{"compound": "[Hf(OH)6]2- in aqueous media", "system": "octahedral, singlet", "method": "B3LYP-D4/C-PCM with no outer waters", "smallest Hf–O bond length to a hydroxido ligand [Å]": 2.108, "longest Hf–OH bond length [Å]": 2.126}
{"compound": "Al", "system": "N_i defect, in the lowest form on its migration path", "method": "r2SCAN", "remark": "the same calculation in PBEsol missed its lab check", "elastic dipole P, with Pij = P δij (positive for expansion of the host) [eV]": 6.6}
{"compound": "isolated neutral Ti–Cd diatomic system", "system": "lowest electronic state found, relative to the separate atoms", "method": "scalar-relativistic Hartree-Fock", "remark": "not checked against measurements", "energy relative to the separated atoms at R = 0.3 Å [eV]": 7068.6, "energy relative to the separated atoms at R = 0.35 Å [eV]": 4757.4, "energy relative to the separated atoms at R = 0.4 Å [eV]": 3332.8, "energy relative to the separated atoms at R = 0.45 Å [eV]": 2407.9, "energy relative to the separated atoms at R = 0.5 Å [eV]": 1789.1, "energy relative to the separated atoms at R = 0.6 Å [eV]": 1018.6}
{"compound": "substrate-free ZrO2 film 8 cation layers thick, cut parallel to the (011) plane of the monoclinic P21/c crystal", "system": "with 1 HF taken up on each face per 38 Å² cell", "method": "r2SCAN+rVV10", "remark": "not checked against measurements", "surface excess stress parallel to the cell edge of length 5.13 Å (positive values indicate tension) [N/m]": -1.78, "τ⊥ (surface stress normal to the 5.13 Å cell edge, tension positive) [N/m]": 1.58, "shear surface stress abs(f12) (axis 1 along the 5.13 Å lattice vector) [N/m]": 0.11}
{"compound": "amorphous phase of In-Ga-Zn-O with 1:1:2 cation stoichiometry", "system": "Ga atom (neighbours O at 1.80, 1.83 and 1.87 Å; nearest metal Zn at 2.75 Å; 1.88 Å from the defect) with the most spin in its sphere at an O vacancy (charge +1; the missing O was bonded to 1 In, 1 Ga and 2 Zn; nearest metals Zn at 1.8 Å, Ga at 1.9 Å, In at 2.2 Å, Zn at 2.4 Å and In at 3.4 Å)", "method": "r2SCAN", "remark": "not checked against measurements; a learned potential made the glass; it may ionize in a larger cell; this method's Ga and In couplings were 30 to 70% too small in two measured radicals; the isotropic part lacks core polarization; this form is never the stable one in HSE06", "⁶⁹Ga Fermi-contact hyperfine constant [MHz]": 938, "principal hyperfine parameter Aii(⁶⁹Ga), smallest by absolute value [MHz]": 885, "principal ⁶⁹Ga HFCC (middle in magnitude) [MHz]": 888, "⁶⁹Ga hyperfine tensor eigenvalue of greatest magnitude [MHz]": 1040}
{"compound": "a-HfO2 with a surface OH coverage of 6.7 per nm²", "system": "reaction HfCl4 → HfCl3* + Cl* at a full inhibitor layer of methanesulfonic acid (bound by MeSO3H + OH* → CH3SO3* + H2O; 4.2 per nm²), less one molecule per cell,, 1.19 nm² cell, gas at 10 Pa", "method": "transition-state theory on optB88-vdW//r2SCAN+rVV10", "remark": "not checked against measurements; one patch of a glass that a learned potential made; other bonds change too; the product can fall back, so it assumes a further step that takes 1 s; the reference layer relaxed to a lower form; with estimated vibrations", "log10 of the site-normalised net rate (s⁻¹) at 150 °C, parallel reactions not considered": -8.4, "log10 of the site-normalised net rate (s⁻¹) at 250 °C, parallel reactions not considered": -8.8, "log10 of the site-normalised net rate (s⁻¹) at 350 °C, parallel reactions not considered": -9.5}
{"compound": "isolated neutral He–Sr diatomic system", "system": "lowest electronic state found, classical scattering by the repulsive part of the potential, by centre-of-mass energy", "method": "scalar-relativistic r2SCAN", "remark": "not checked against measurements", "σm at 100 eV [Å²]": 1.70, "σm at 300 eV [Å²]": 0.810, "σm at 1000 eV [Å²]": 0.299, "σm at 3000 eV [Å²]": 0.103}
{"compound": "production of GeH3⁻ plus GeCl3 by dissociative attachment of a free electron to vapor-phase Ge(GeH3)Cl3", "method": "B2GP-PLYP-D3(BJ)//ωB97X-D3(BJ)", "remark": "not checked against measurements", "minimum energy thermochemically required for the reaction at 0 K [eV]": 1.44}
{"compound": "InGaZnO4 (amorphous, low density, 5.53 g/cm³)", "system": "In atom (neighbours O at 2.02, 2.07, 2.08 and 2.10 Å; nearest metal Zn at 3.20 Å; 4.49 Å from the defect) at an O vacancy holding one H (charge 0; as H on metal; the missing O was bonded to 1 In and 2 Zn; nearest metals Zn at 1.3 Å, Zn at 2.1 Å, In at 2.1 Å, Ga at 3.1 Å and Zn at 3.7 Å)", "method": "r2SCAN", "remark": "a learned potential made the glass; it may ionize in a larger cell; this form is never the stable one in HSE06", "s-channel spin population in the atom's projector augmented-wave sphere [electrons]": 0.005, "p-electron spin moment of the atom within its PAW sphere [electrons]": 0.001, "on-site d spin population (PAW sphere) [electrons]": 0.000}
{"compound": "the reaction PF2O* → PF2* + O* on Rh(211)", "method": "optB88-vdW//rev-vdW-DF2", "remark": "not checked against measurements", "reaction energy relative to isolated adsorbed species, without coadsorbate interactions [eV]": 0.35}
{"compound": "SiO2 (amorphous, surface OSiMe3: 2.1 nm⁻², surface OH: 2.1 nm⁻²)", "system": "band of the antisymmetric Si-O stretch of O bonded to two Si (the 3rd highest in wavenumber of 3 such; one mode per cell), 1.5 nm² cell", "method": "rev-vdW-DF2", "remark": "such values missed their lab check in r2SCAN+rVV10; one small patch, and a learned potential made the glass", "ν̃_harm [cm-1]": 982}
{"compound": "cubic Au", "space_group": "Fm-3m", "system": "in shear on (110) along [001], other stresses relaxed", "method": "r2SCAN", "ρv² of the slowest elastic wave under 7% shear strain [GPa]": 0.3}
{"compound": "the aqueous reaction Si(OH)(NH2)2(OSiH3) + H2O → Si(OH)2(NH2)2 + SiH3(OH)", "system": "undissociated molecules at 1 mol/L in pure water, no explicit solvent", "method": "DLPNO-CCSD(T)/CBS//B3LYP-D4 plus ωB97M-V/SMD solvation", "remark": "checked against only a few measurements", "reaction free energy at 25 °C [kJ mol⁻¹]": 8.4}
{"compound": "gaseous GaH2(OSiMe3)", "system": "name: dihydrido(trimethylsiloxo)gallium", "method": "ωB97M-V without VV10//ωB97X-D3(BJ)", "dipole moment [D]": 0.86}
{"compound": "wurtzite Al0.67Sc0.33N doped with 8.33% La on the cation sites", "system": "(0001) film at +2% biaxial strain, one quasi-random Al28Sc16La4N48 cell", "method": "r2SCAN+rVV10", "effective number of nearest neighbors of Al": 3.9, "average length of bonds to Al [Å]": 1.933, "effective number of nearest neighbors of Sc": 4.1, "average length of bonds to Sc [Å]": 2.114, "effective number of nearest neighbors of La": 4.2, "average length of bonds to La [Å]": 2.361}
{"compound": "single Ti atom on free-standing monolayer 1H-MoS2 with one S of the top layer substituted by O", "system": "at the transition state for passing through", "method": "r2SCAN+rVV10", "nearest-neighbour Ti–Mo distance [Å]": 2.44, "deformation energy of the sheet [eV]": 7.51}